crystal	space group	method	calculated smallest direct gap [eV]
CsRbBr₂F₂	#107	DFT-HSE06	3.886